Within vdW-DF-C09, ClCoN₂Zr in No. 22 is found to have a net moment of 0.0 μB/atom.
Within PBE, C₈Hf₂Ta₃V₃ in No. 6 (under biaxial strain of +3% in the (100) plane) is found to have a calculated band gap of 0.0 eV.